## polar orthorhombic HfO2 [Pca21], C_i diffusion, path: the lowest for long-range travel along one line, charge -2
DFT (r2SCAN) results
remark: a rival form or path lies close; it may have changed its form; not checked against measurements
migration energy at +2% biaxial strain in the (001) plane: 0.809 eV